DFT results

| Formula | Symmetry | Case | Method | Remark | Result |
|---|---|---|---|---|---|
| (112̄0) Ti₄AuGaC₂ surface | P6̄m2, hexagonal | film 4.6 angstroms in thickness | HSE06 | doubtful: it includes the strain energy of another functional's geometry | specific surface energy 2.39 J/m² |
| (001) YSeO₃F surface | P2₁/c, monoclinic | film 3.5 angstroms in thickness | LDA | doubtful: it includes the strain energy of another functional's geometry | specific surface energy 0.56 J/m² |
| Pt₃Ge₂ | Cmcm, orthorhombic | substitutional rhenium impurity at the platinum site (Re_Pt) (10-fold site), 5.56% Re-doped | r2SCAN+SOC | - | electronic density of states near the Fermi level (within about 0.4 eV) 0.413 states/eV per atom |
| ScPdAu4 | C2/m | (010) surface, 12.9 Å film | r2SCAN+D3(BJ)-ATM | - | specific surface energy 1.43 J/m² |
| VZnPt₇ | Imm2, orthorhombic | - | HSE06 | - | electronic density of states near the Fermi level (within about 0.4 eV) 0.496 states/eV per atom; E_mix (ref. VZn₈ and VPt₈, both I4/mmm) -148.4 meV per atom |
| LaPtI | - | substitutional sulfur impurity at the iodine site (S_I) in a sheet, 1 in every 8 substituted | HSE06 | doubtful | vacuum work function 4.85 eV |
| Ag5Sn | Cmmm | (100) surface, 8.4 Å film | r2SCAN+D3(BJ) | - | vacuum work function 4.25 eV |
| Ca3ScCu4 | P4/mmm | - | PBEsol | - | cell volume per atom 20.1 Å³ per atom |
| Ti₃Al (trititanium aluminide) | Pmmn, orthorhombic | (100) slab, film 9.2 angstroms in thickness | r2SCAN+rVV10 | - | vacuum work function 4.52 eV |
| TaPtIn | F4̄3m, cubic | - | TASK | - | average electron effective mass 0.24 m_e |
| (100) BaMoFeP₂ surface | I4̄m2, tetragonal | film 5.8 angstroms in thickness | PBEsol+DMFT | - | largest lasting magnetic moment of any d shell in the paramagnetic regime 2.118 Bohr magnetons; maximum equal-time d-shell moment 2.443 Bohr magnetons |
| HfPt2NiSi4 | Pm | - | PBEsol | - | electronic density of states near the Fermi level (within about 0.4 eV) 0.352 states/eV per atom |
| (112̄0) CaAuAs surface | P6₃mc, hexagonal | film 6.6 angstroms in thickness | PBEsol | - | mean nearest-neighbor separation 2.699 angstrom; film thickness t from the outermost nuclear positions 5.609 angstrom; smallest interatomic separation 2.508 angstrom |
| VNbO4 | Cmm2 | - | HSE06 | - | maximum local spin moment 1.561 Bohr magnetons |
| (100) La₂AuCu surface | Pmn2₁, orthorhombic | film 9.3 angstroms in thickness | HSE06 | - | vacuum work function 3.08 eV |
| SrAuSbSe₃ | P2₁/m, monoclinic | - | PBEsol | - | electronic density of states near the Fermi level (within about 0.4 eV) 0.102 states/eV per atom |
| TaRhCu4 | F-43m | Pd substituting for Cu, 25% Pd | LDA | - | electronic density of states near the Fermi level (within about 0.4 eV) 0.561 states/eV per atom |
| AsOF | P2₁/c, monoclinic | substitutional phosphorus impurity at the arsenic site (P_As), 1 in every 8 substituted | vdW-DF3-opt1 | - | ΔE_sub -0.99 eV |
| CaAl₂S₂Se₂ | Cccm, orthorhombic | neutral selenium vacancy defect (Vac_Se), cell size N_atoms = 56 | LDA | - | calculated widest gap in the density of states around E_F 2.137 eV; calculated energy separation between the highest filled and lowest empty states 2.137 eV |
| LaTaGe | - | (100) film, about 8 Å thick (on the ordered crystal's own axes) | HISS | doubtful: this k-mesh is coarse for a metal | vacuum work function 3.38 eV |
| (100) TiCoGeSi surface | Pmn2₁, orthorhombic | film 5.7 angstroms in thickness | PBEsol | - | electronic density of states near the Fermi level (within about 0.2 eV) 0.800 states/eV per atom |
| Mg₂Ir₅AlB₂ | P4/mbm, tetragonal | neutral magnesium antisite on the iridium site (Mg_Ir) (4-fold site), cell size N_atoms = 40 | vdW-DF2 | - | electronic density of states near the Fermi level (within about 0.4 eV) 0.254 states/eV per atom |
| CaAgF₄ | C2/c, monoclinic | - | HSE06 | - | calculated widest gap in the density of states around E_F 4.554 eV; calculated energy separation between the highest filled and lowest empty states 0.000 eV |
| BaMg₂LaCo | P4/mmm, tetragonal | neutral magnesium vacancy defect (Vac_Mg), cell size N_atoms = 30 | r2SCAN+SOC | - | electronic density of states near the Fermi level (within about 0.4 eV) 0.723 states/eV per atom |
| Ti₃Ga₅ | Pmmm, orthorhombic | substitutional tungsten impurity at the titanium site (W_Ti) (next to 8 Ga and 4 Ti), 1 in every 12 substituted | r2SCAN-L | doubtful: it includes the strain energy of another functional's geometry | ΔE_sub 1.24 eV |
| Al₄PAsSb₂ | Pmm2, orthorhombic | - | r²SCAN | - | calculated widest gap in the density of states around E_F 0.988 eV; calculated energy separation between the highest filled and lowest empty states 0.988 eV |
| Ga₃Al₅PAs₇ | Pm, monoclinic | neutral gallium self-interstitial (Gaᵢ), relative to the pure elements, supercell of 32 atoms | OFR2 | doubtful: it includes the strain energy of another functional's geometry | energy of formation 3.03 eV |
| MgPo | F-43m | - | r²SCAN | - | bulk modulus B_0 32 GPa |
| Ru (elemental ruthenium) | - | manganese at a substitutional site (Mn_Ru), 1 in every 36 substituted | SevenNet-0 (machine-learned potential) | - | ΔE_sub 0.02 eV |
| Rb₂Pt₄SeS₅ | Cm, monoclinic | - | HSE06 | - | E_mix (ref. RbPt₂Se₃ and RbPt₂S₃, both R3̄m) 2.782 meV per atom |
| Ga₃Al₂N₂Sb₃ | Cm, monoclinic | - | r²SCAN | - | smallest interatomic separation 1.958 angstrom |
| TaNbCN | P3m1, trigonal | substitutional phosphorus impurity at the carbon site (P_C), 1 in every 9 substituted | PBEsol | - | electronic density of states near the Fermi level (within about 0.4 eV) 0.501 states/eV per atom |